DFT results

1. ThB₂O₅ in C2/c: DFT (r2SCAN) calculated smallest valence-to-conduction band separation at the same k-point 5.57 eV, calculated band gap with SOC 5.42 eV
2. Dy₄Si₂O₇S₃ in I4₁/amd: hybrid DFT (HSE06) (remark: 4f levels left out) calculated smallest valence-to-conduction band separation at the same k-point 3.61 eV